Simulation summary

Formula, Space group, Case, Functional, Result
Pb2SeTe, P4mm, "+1% uniaxial strain along [001], other dimensions held", DFT-r2SCAN, average nearest-neighbor distance 3.026 Å; minimum first-shell distance around Te 3.144 Å; longest Te bond length in the first coordination shell 3.376 Å
Ba3HfZr2O9, Cmmm, on the lattice of Ba3HfTi2O9, DFT-r2SCAN, average nearest-neighbor distance 2.190 Å; average distance from the Zr site to its 6 nearest neighbors 2.033 Å
CsCl-type BrCs, #221, using the CsCl cell parameters, DFT-PBE, average nearest-neighbor distance 3.641 Å; average distance from the Br site to its 8 nearest neighbors 3.641 Å
Al3As2Sb, #156, "ε_biax = -4.5% in the (11-20) plane, all other strains zero", DFT-PBE, average nearest-neighbor distance 2.434 Å; minimum first-shell distance around Al 2.402 Å; longest Al bond length in the first coordination shell 2.586 Å